[PBEsol ΔSCF on r2SCAN geometries] baddeleyite-type HfO2, Sr-Zr pair (Sr_Hf–Zr_Hf), charge -2, atom: Zr with 7 O at 1.94 to 2.29 Å, part of the defect (remark: such values missed their lab check, which had only other elements): ΔE_B(Zr 3d) relative to Zr_Hf (q = 0) = -0.61 eV
[r2SCAN ΔSCF on HSE06 geometries] amorphous ZrO2 on amorphous Al2O3, Zr atom (bonded to 6 O at 1.94 to 2.49 Å; 2.6 Å from the defect's centre; 0.5 Å into the amorphous ZrO2 from the interface) at an O vacancy (charge +2; 2.0 Å into the amorphous Al2O3 from the interface) in a stack (remark: atoms' shifts narrowly missed their lab check; one small model of the interface; includes a wider rearrangement of the stack): Zr 3d core-level shift with respect to the mean binding energy in the interior of a-ZrO2 without the defect = 0.40 eV